Relaxed structures from a DFT study of In on Hf's site near the interface of amorphous HfO2 on amorphous InGaZn4O7

They can include metastable forms and reference structures, such as a clean host or a free molecule. Learned potentials proposed many of the starting structures, and made any amorphous part.

A periodic cell (Ga22Hf79In23O314Zn88, net moment 1 μB), relaxed in HSE06:
526
Lattice="11 11 0 -11 11 0 0 0 26.5684" pbc="T T T"
O -6.608 8.623 0.115
O 4.388 8.621 0.135
O -0.051 7.117 0.541
O -0.05 18.113 0.547
O 2.947 17.489 0.646
O 2.944 6.492 0.655
In 1.468 2.512 0.849
In 1.468 13.51 0.839
O -4.21 8.97 0.881
O 6.777 8.97 0.906
O -1.275 9.501 0.852
O -1.283 20.496 0.882
Zn 0.182 10.78 1.036
Zn 0.162 21.786 1.048
Zn -3.657 7.097 1.086
Zn -3.659 18.101 1.103
O -4.832 5.543 1.311
O -4.835 16.545 1.317
Zn -8.145 8.382 1.398
Zn 2.855 8.38 1.425
Zn -5.093 12.79 1.406
Zn 5.894 12.793 1.415
O 1.296 4.474 1.465
O -9.142 9.969 1.516
In -3.003 10.513 1.54
O -5.843 10.979 1.498
O 5.151 10.981 1.512
O 1.302 15.475 1.462
O 1.852 9.961 1.572
In 7.988 10.51 1.561
Zn 4.414 17.02 1.944
O -0.135 1.583 2.022
Zn 4.416 6.032 1.958
O -0.129 12.584 2.01
Zn -0.828 7.923 2.169
Zn -7.677 11.072 2.167
Zn 3.319 11.074 2.187
Zn -0.825 18.918 2.182
O -3.173 12.428 2.275
O 7.815 12.428 2.289
Zn -5.447 9.169 2.454
Zn 5.542 9.161 2.483
O -8.376 12.873 2.477
O 2.622 12.88 2.476
O -5.595 14.216 2.59
O 5.39 14.232 2.583
O -2.112 4.113 2.692
Zn -4.09 4.368 2.7
O -2.107 15.118 2.688
Zn -4.087 15.367 2.7
Ga -1.699 2.354 2.765
O -2.567 7.235 2.769
O -6.744 7.827 2.83
Ga -1.692 13.359 2.752
O -2.566 18.236 2.783
O 4.245 7.82 2.863
Zn 1.481 5.176 3.21
Zn 1.479 16.173 3.214
O 3.461 5.435 3.618
O -3.944 9.957 3.552
O 7.054 9.953 3.57
O 3.459 16.45 3.62
Zn 0.987 1.853 3.721
O 0.114 6.499 3.662
Zn 0.988 12.851 3.72
In -7.26 14.216 3.731
In 3.736 14.221 3.737
O 0.117 17.496 3.67
O -0.741 9.163 3.912
O -0.726 20.158 3.928
O -7.013 10.575 4.016
O 3.986 10.586 4.033
In -1.958 5.697 4.118
In -1.958 16.695 4.126
O 1.733 3.536 4.438
Zn -2.795 8.647 4.383
Zn 8.215 8.65 4.405
Zn -5.214 11.218 4.391
Zn 5.788 11.222 4.398
O 1.733 14.536 4.446
O -1.038 1.872 4.501
O -1.034 12.878 4.491
Ga 3.686 18.113 4.521
O -3.916 4.882 4.623
Ga 3.655 7.082 4.563
O 2.195 8.342 4.606
O -3.913 15.877 4.623
O 2.206 19.337 4.614
Zn -0.867 10.938 4.706
Zn 10.145 10.932 4.722
Ga 0.402 7.945 4.771
Ga 0.413 18.934 4.786
O -5.988 13.076 5.042
O 5.017 13.082 5.039
O -9.72 11.306 5.103
O 1.269 11.3 5.106
Ga -8.261 10.034 5.18
Ga 2.732 10.03 5.181
Zn -4.643 14.369 5.496
Zn 6.362 14.373 5.499
O -2.727 7.191 5.658
O -5.945 7.404 5.694
O 5.052 7.395 5.706
O -2.724 18.186 5.672
Zn 1.037 4.677 5.921
O -0.966 4.954 5.857
Zn 1.026 15.66 5.941
O -0.973 15.946 5.865
Zn -1.437 3.056 6.094
Zn -4.48 6.148 6.086
O -2.091 10.448 6.117
O 8.91 10.434 6.122
Zn -1.442 14.049 6.093
Zn -4.476 17.147 6.085
O 2.345 6.067 6.325
O -4.979 10.858 6.383
O 6.015 10.859 6.39
O 2.303 17.044 6.385
O 0.066 7.934 6.57
O 0.062 18.927 6.582
Ga 1.19 1.343 6.659
Ga 1.18 12.332 6.666
O -3.235 13.429 6.746
O 7.767 13.429 6.743
Zn -5.648 8.996 6.767
Zn 5.363 8.988 6.768
Zn -6.327 12.306 6.774
Zn 4.668 12.316 6.77
O 0.454 2.981 6.929
O -7.677 9.542 6.888
O 3.308 9.506 6.888
Ga 7.689 11.518 6.944
O 0.441 13.967 6.95
O -5.636 15.521 6.898
O 5.354 15.519 6.9
Ga -3.314 11.521 6.952
In -1.546 6.564 7.312
Zn -0.826 9.569 7.345
In -1.54 17.555 7.327
O -8.145 12.149 7.421
O 2.852 12.124 7.407
Zn -0.822 20.563 7.365
Zn 3.707 5.299 7.495
Zn 3.693 16.282 7.506
Zn 1.98 7.633 7.564
Zn 1.942 18.595 7.609
O 0.143 0.273 7.73
O 0.13 11.275 7.747
O -3.379 5.54 7.991
O -3.364 16.531 8.005
O -4.672 8.346 8.372
O 6.354 8.345 8.371
In -4.416 14.669 8.428
In 6.579 14.668 8.429
Ga 2.675 10.444 8.472
Ga -8.331 10.455 8.474
O -5.747 13.028 8.506
O 5.243 13.028 8.509
Zn 0.647 3.889 8.721
O -0.341 5.562 8.728
O -1.626 8.394 8.728
Zn 0.643 14.87 8.747
O -0.339 16.546 8.749
O 1.48 9.064 8.847
O -3.293 11.265 8.761
O 7.71 11.264 8.752
O -1.603 19.388 8.756
O 2.611 4.144 8.914
O 3.512 6.889 8.871
O 2.608 15.13 8.927
O 3.497 17.882 8.899
O 1.482 20.067 8.852
Zn 3.326 13.345 9.228
Zn -7.672 13.353 9.21
Ga 0.259 0.917 9.458
Zn 4.651 8.345 9.483
Zn -6.38 8.357 9.489
Ga 0.275 11.907 9.478
In -4.274 6.458 9.619
O 4.224 10.247 9.581
O -6.799 10.258 9.603
Zn -5.252 11.545 9.628
Zn 5.779 11.522 9.581
In -4.243 17.461 9.631
O -0.293 2.588 9.825
In -3.318 9.341 9.794
In 7.715 9.342 9.81
O -8.943 11.766 9.841
O 2.077 11.756 9.836
O -0.239 13.574 9.905
O -5.63 15.898 10.036
O 5.352 15.89 10.037
In -0.097 8.917 10.242
In -0.064 19.932 10.288
O -0.857 10.856 10.41
O 10.124 10.868 10.39
Zn -2.73 12.365 10.438
Zn 8.27 12.366 10.437
O -3.619 14.127 10.406
O 7.372 14.128 10.404
In 3.324 5.5 10.457
Ga -0.739 5.91 10.459
In 3.303 16.481 10.47
Ga -0.717 16.901 10.485
O -2.583 6.112 10.878
O -4.95 7.979 10.873
O 6.088 7.993 10.877
O -2.561 17.106 10.902
O 0.499 7.13 11.047
O -6.92 13.101 11.045
O -4.076 10.991 11.102
O 6.925 10.99 11.092
O 4.059 13.101 11.066
O 0.53 18.116 11.057
Zn 5.574 14.341 11.364
Zn -5.419 14.356 11.367
O -2.094 8.847 11.468
In -7.671 10.996 11.537
In 3.397 11.001 11.51
O -2.056 19.86 11.494
Zn -2.589 4.275 11.658
O -0.583 4.565 11.725
Zn -2.56 15.252 11.653
Zn -0.223 2.643 11.782
O -0.561 15.543 11.75
O -9.402 9.819 11.932
O 1.664 9.821 11.894
Zn -0.194 13.607 11.873
O 3.727 6.932 12.041
O 2.308 4.627 12.088
Zn 2.065 7.954 12.09
O 2.299 15.565 12.103
O 3.704 17.896 12.096
Zn 2.054 18.969 12.146
Zn -1.643 10.6 12.224
Zn 9.415 10.623 12.238
O -1.907 12.604 12.302
O 9.093 12.614 12.296
Zn -8.239 13.697 12.409
Zn -2.721 7.373 12.547
Zn 2.762 13.644 12.506
Ga -5.843 7.96 12.589
Ga 5.161 7.975 12.588
O -6.286 9.752 12.559
O 4.734 9.767 12.574
Zn -2.712 18.388 12.555
Zn -4.637 10.798 12.949
Zn 6.385 10.799 12.946
O 1.035 1.858 12.988
Zn 0.523 5.504 13.085
Zn 0.56 16.478 13.093
O 0.998 12.796 13.196
O -5.848 15.028 13.165
O 5.148 15.013 13.158
O -4.479 7.02 13.441
O 6.525 7.039 13.442
Zn 1.052 10.788 13.546
O -7.252 11.963 13.458
O 3.744 11.972 13.463
O -2.827 4.116 13.58
Zn 3.482 5.136 13.634
O -2.806 15.101 13.577
Zn 3.522 16.159 13.569
O 1.391 7.195 13.719
Zn -9.972 10.902 13.695
O -0.788 9.993 13.84
O -4.44 12.627 13.797
O 6.561 12.623 13.789
O 1.369 18.17 13.76
O -1.449 6.666 13.871
Ga -2.709 13.273 13.882
Ga 8.285 13.289 13.866
O -1.457 17.668 13.889
O -0.803 21 13.881
Zn -4.505 16.087 13.994
Zn -4.524 5.066 14.051
Zn -0.275 8.141 14.342
O -3.81 9.596 14.268
O 7.175 9.599 14.282
Zn -0.279 19.145 14.337
O 2.968 3.229 14.409
O 2.982 14.214 14.489
Zn -6.919 10.309 14.622
Zn 4.034 10.305 14.635
O -0.062 4.309 14.658
O -6.475 8.285 14.717
O 4.481 8.274 14.707
Hf -6.177 13.261 14.681
Hf 4.846 13.266 14.698
O -0.035 15.321 14.686
O -8.827 9.79 14.889
Hf 1.147 2.735 15
O 2.089 9.898 14.951
Hf 1.164 13.8 15.127
O -1.655 12.517 15.185
O 9.305 12.542 15.191
O 3.172 16.863 15.344
Hf -1.704 5.306 15.39
O 3.094 5.825 15.439
Hf 2.518 7.766 15.406
Hf -2.229 10.338 15.37
Hf 8.736 10.342 15.382
Hf -1.727 16.283 15.371
Hf 2.563 18.792 15.383
Hf -4.481 7.878 15.515
Hf 6.501 7.864 15.528
O -10.037 11.91 15.625
O -3.729 16.907 15.625
O -3.714 5.935 15.651
O -6.21 11.723 16.027
O 4.764 11.736 16.041
O -5.886 14.809 16.019
O 5.212 14.839 15.983
O 0.599 7.76 16.121
O -2.526 8.361 16.102
O 0.642 18.956 16.15
O -2.535 19.361 16.115
O -2.768 3.792 16.248
O -2.786 14.76 16.236
O -0.702 9.961 16.548
O 0.947 12.37 16.462
O -3.441 11.458 16.552
O 7.537 11.482 16.552
O -0.752 21.011 16.619
O 1.844 3.36 16.817
Hf -9.699 10.318 16.881
O 1.879 14.66 16.87
O -5.684 6.543 17.004
O 5.377 6.574 17.005
O -5.117 9.102 17.013
O 5.868 9.12 16.996
In 1.351 10.311 16.985
Hf 3.399 4.678 17.115
Hf 3.505 15.831 17.06
O -1.194 17.05 17.148
O -1.224 6.041 17.203
O 2.897 8.718 17.191
O -8.104 8.805 17.172
Hf -2.257 13.055 17.235
Hf 8.751 13.083 17.225
Hf -4.369 4.715 17.395
Hf -4.396 15.704 17.378
Hf -0.896 8.073 17.457
Hf -0.897 19.055 17.47
Hf -5.139 11.084 17.679
Hf 5.853 11.083 17.674
O -0.749 3.519 18.077
O -9.051 11.729 18.088
O -0.751 14.544 18.064
Hf 4.479 7.928 18.183
Hf -6.534 7.957 18.176
O -0.843 1.038 18.297
O 2.234 11.732 18.336
O -3.76 13.845 18.319
O 7.259 13.871 18.327
O 3.003 6.224 18.357
O -0.887 12.044 18.355
Hf 0.894 13.398 18.401
O 2.991 17.283 18.353
Hf 0.912 2.333 18.525
O 4.891 15.249 18.474
O -6.116 15.252 18.485
O 0.331 20.408 18.641
O 0.234 9.425 18.703
O -3.335 16.802 18.743
O -3.352 5.828 18.791
O -2.291 8.663 18.901
O -2.248 19.671 18.924
O -6.28 9.898 18.954
O 4.746 9.882 18.964
O -3.522 11.282 19.023
O 7.491 11.288 19.01
O 2.314 3.804 19.235
Hf -1.463 5.105 19.212
O -5.915 12.491 19.215
O 5.112 12.498 19.219
Hf -1.467 16.127 19.205
O 2.268 14.787 19.329
O 0.29 17.869 19.339
O 0.345 6.901 19.377
Hf -1.645 10.595 19.586
Hf 9.354 10.615 19.57
O -5.394 7.437 19.824
O 5.638 7.435 19.842
Hf 1.86 5.685 20.1
Hf -6.819 14.228 20.086
Hf 4.159 14.237 20.071
Hf 1.827 16.672 20.109
Hf -3.357 7.671 20.274
Hf 7.654 7.713 20.313
Hf -3.803 12.976 20.328
Hf 7.186 12.986 20.316
O -2.369 3.638 20.388
Hf 1.046 8.753 20.39
O -2.355 14.621 20.363
Hf 1.05 19.767 20.377
O 0.616 2.002 20.522
O 2.368 10.351 20.464
Hf 4.352 10.977 20.547
O 0.609 12.987 20.455
O 2.755 7.586 20.649
O -8.62 10.311 20.564
Hf -6.661 10.969 20.556
O -0.064 4.679 20.73
O -0.08 15.691 20.739
O 2.717 18.579 20.671
O 8.969 12.126 20.841
O -2.006 6.412 20.924
O -2.038 12.107 20.877
O -2.038 17.405 20.935
O -0.131 10.338 21.077
O -5.111 14.416 21.104
O 5.877 14.412 21.105
O -0.138 21.34 21.056
O 3.577 5.001 21.197
O -7.681 12.665 21.178
O 3.336 12.665 21.179
O 3.59 16.038 21.188
O -2.662 9.499 21.288
O 8.345 9.518 21.288
O -4.861 11.51 21.434
O 6.151 11.517 21.43
Hf -0.976 13.725 21.536
Hf -1.004 2.732 21.573
Hf -6.326 7.362 21.661
Hf 4.683 7.392 21.674
Hf -9.433 11.713 21.833
Hf 1.565 11.731 21.788
O -6.303 9.431 21.881
O 4.689 9.455 21.891
O -4.306 7.969 22.146
O -0.059 7.986 22.078
O -0.061 18.981 22.066
O 6.696 8.004 22.171
O 1.399 5.944 22.315
O 1.392 16.931 22.317
Hf -0.778 5.891 22.459
Hf -0.79 16.884 22.466
O 5.75 5.895 22.646
O -5.265 5.878 22.657
Hf -4.427 10.022 22.706
Hf 6.568 10.053 22.732
O -3.182 13.526 22.666
O 7.845 13.525 22.666
Hf -1.153 9.854 22.834
Hf -1.13 20.856 22.849
O -0.166 1.164 22.942
O 1.692 9.713 22.948
O -0.148 12.175 22.922
O 1.741 3.277 22.984
O -9.387 9.726 23
O 1.746 14.283 22.963
Hf -4.468 15.071 22.967
Hf 6.537 15.061 22.957
Hf 2.962 4.701 23.147
Hf 2.971 15.702 23.138
O -0.704 3.94 23.195
O -0.706 14.929 23.18
O -2.729 5.487 23.418
O 3.559 7.253 23.362
O -2.726 16.489 23.438
O 3.556 18.259 23.359
Hf 1.53 18.711 23.447
Hf 1.533 7.719 23.455
O -2.74 10.874 23.558
O 8.272 10.88 23.562
O -6.382 14.492 23.634
O 4.622 14.484 23.63
O 2.356 12.01 23.749
O -2.185 8.268 23.787
O -8.651 11.998 23.775
O -2.171 19.266 23.788
Hf -3.901 7.067 24.085
Hf -3.898 18.078 24.095
O -5.288 11.59 24.231
O 5.724 11.587 24.225
Hf 0.539 2.476 24.486
O -0.041 6.72 24.474
O -4.96 8.883 24.488
O 6.036 8.887 24.507
Hf 0.543 13.476 24.467
O -0.038 17.723 24.475
Hf -3.252 12.511 24.63
Hf 7.754 12.509 24.649
O -0.192 9.64 24.685
O -0.228 20.669 24.739
Hf -6.951 12.888 24.848
Hf 4.05 12.887 24.84
Zn -1.866 4.142 24.886
O 2.46 5.678 24.875
Hf 1.844 10.443 24.941
Zn -1.864 15.128 24.88
O 2.465 16.669 24.868
Hf -9.171 10.437 24.986
O -3.825 14.579 24.961
O 7.178 14.578 24.956
O -1.463 2.101 25.101
O -1.461 13.093 25.083
O -5.408 6.123 25.259
O 5.591 6.124 25.257
O 2.162 8.431 25.261
O 2.148 19.418 25.263
Hf -7.096 7.166 25.46
Hf 3.903 7.169 25.47
O 2.389 2.899 25.601
Hf -1.151 8.091 25.627
O 2.392 13.894 25.592
Hf -1.15 19.092 25.64
O -0.02 4.108 25.736
O -7.348 11.026 25.745
O 3.655 11.022 25.732
O -0.015 15.104 25.727
O -2.801 6.979 25.896
O -2.812 18 25.908
O 0.813 0.879 26.048
Hf -5.446 10.191 26.04
O 0.823 11.864 26.028
Hf 5.55 10.186 26.061
Zn 5.903 15.399 26.25
O -3.727 11.396 26.3
O 7.274 11.389 26.31
Zn -5.098 15.403 26.254
Hf 1.086 5.638 26.4
O -5.899 13.606 26.367
O 5.108 13.598 26.361
Hf 1.088 16.637 26.395
